Task: estimate the r²SCAN+rVV10 result for a single Ru adatom on Ag(111) under 3% of biaxial tension.
Answer: shortest interatomic distance to Ag at the equilibrium adsorption site (lowest in energy) 2.67 Å, adatom z coordinate at its ground-state site, with the clean surface's topmost atom at z = 0 1.94 Å, Bader charge at the most stable site 0.15 e, adatom spin moment magnitude (Hirshfeld) at the preferred adsorption site 2.89 Bohr magnetons and relative energy of the hcp site with respect to the fcc site 0.018 eV